A N–Se defect pair (NSi–SeSi) in diamond cubic Si (lowest-energy structure taken separately for each charge) was studied in HSE06, where its (+1/0) charge transition level above the VBM at -1.5% hydrostatic volume change equals 1.046 eV, its (+1/0) charge transition level above the VBM at +1.5% hydrostatic volume change equals 1.077 eV, its defect level E(+1/0) − E_v in the most stable orientation, uniaxially stressed along [110] to -1% strain equals 0.990 eV and its defect level E(+1/0) − E_v in the most stable orientation, uniaxially stressed along [110] to +1% strain equals 1.046 eV.